Compound; Space group; System; Functional; Remark; Result
amorphous-phase In2O3; -; "In atom (with a share of the trapped electrons; neighbours O at 2.10, 2.17, 2.25, 2.28 and 2.37 Å; nearest metal In at 2.94 Å; 5.31 Å from the defect) at interstitial H (charge -1; as a hydroxyl; nearest metals In at 2.5 Å, In at 2.5 Å, In at 2.6 Å, In at 2.8 Å and In at 2.8 Å)"; DFT (r2SCAN); "such values missed their lab check, which had only other elements; a learned potential made the glass; it may ionize in a larger cell; metals trap two of the electrons, and in HSE06 such forms are almost never as stable as charge +1; includes a lasting rearrangement of the glass"; "QCC C_Q for In-115 217 MHz; electric-field-gradient (EFG) asymmetry η 0.56"
amorphous phase of In-Ga-Zn-O with 10:1:1 cation stoichiometry; -; "In atom (bonded to 5 O; 3.72 Å from the defect) at an O vacancy (charge +2; the missing O was bonded to 4 In; nearest metals In at 2.2 Å, In at 2.5 Å, In at 2.6 Å, In at 2.6 Å and In at 3.7 Å)"; LAK on r²SCAN geometries; "such values missed their lab check, which had only other elements; a learned potential made the glass"; QCC C_Q for In-115 219 MHz
amorphous SiO2 surface at a coverage of 4.1 OH per nm²; -; "Si atom (in C4H11O2Si; bonded to 2 O and C, and to O of the surface) of the adsorbed product of the step O-Si(nPr)(OMe)2* + H2O → O-Si(nPr)(OH)(OMe)* + MeOH (earlier: Si(nPr)(OMe)3 binds at O-H and loses OMe as MeOH), at a coverage of 0.69/nm²"; r²SCAN ΔSCF on r²SCAN+rVV10 geometries; "not checked against measurements; one small patch, and a learned potential made the glass; the surface is metastable, as it has a lower form; the product may have lower forms"; "core-level Si 2p3/2 binding-energy shift (relative to Si bonded to 3 O and C in gaseous Si(nPr)(OMe)3) 0.35 eV; initial-state part of the Si 2p3/2 shift (relative to Si bonded to 3 O and C in gaseous Si(nPr)(OMe)3) 0.89 eV; final-state (screening) part of the Si 2p3/2 shift (relative to Si bonded to 3 O and C in gaseous Si(nPr)(OMe)3) -0.54 eV"
one Rh atom on substrate-free monolayer 1H-TaS2 with an isolated O_S point defect in the top S sublayer; -; -; rev-vdW-DF2; the same calculation in r2SCAN+rVV10 missed its lab check; "binding energy at the global-minimum site with respect to the free atom, positive if bound 5.57 eV; relative energy of the permeation transition state (reference: isolated atom) -2.33 eV; energy at the most stable site relative to bulk Rh 0.54 eV; ΔETS for passing through the sheet (ref. bulk Rh) 3.78 eV; ΔE_min (ref. adatom on pristine sheet) -0.91 eV; transition-state energy of through-layer migration, adatom on the pristine layer as reference 2.33 eV"
cubic Al3Sc; Pm-3m, #221; (111) superlattice intrinsic stacking fault, 1/3[-1-12] shift, biaxially compressed by 2% parallel to the fault; PBEsol on r²SCAN geometries; the same calculation in r2SCAN missed its lab check; fault energy per unit area 279 mJ/m²
bare (0001) facet of β-phase Si3N4; -; "band of the rock of CH3 bonded to N (the 2nd highest in wavenumber of 3 such; 6 modes per cell) at the reacting site after the step Hf(NEtMe)4 → Hf(NEtMe)3* + NEtMe*, simulation cell of 1.5 nm²"; r²SCAN+rVV10; "such values missed their lab check in r2SCAN+rVV10; the product may have lower forms"; intensity-weighted mean harmonic frequency 1153 1/cm
fluorinated m-HfO2(-111) with 18.3 F/nm²; -; "ligand transfer F* + BCl3 → Cl* + BFCl2, which hands Cl to a top Hf atom (originally bonded to 5 F and 3 O; already with 2 Cl in place of as many F; already 2.8 Å from its original site), cell area 1.31 nm²"; ωB97M-V//r²SCAN+rVV10; "not checked against measurements; other bonds change too; the starting surface has a lower form; the surface is metastable, as it has a lower form"; "ΔEr from isolated reactants to desorbed products -0.48 eV; final-state energy before desorption, relative to the separated reactants -1.57 eV; desorption energy (E_des) of the gas-phase product 1.08 eV"
layered hexagonal (held flat) GaN with Ca on 8.33% of the cation sites and Ta on 4.17% of the cation sites; -; stress-free, one quasi-random Ga42Ca4Ta2N48 cell; r²SCAN+rVV10; not checked against measurements; "unit-cell parameter a 3.375 angstrom; cell length c 4.674 angstrom"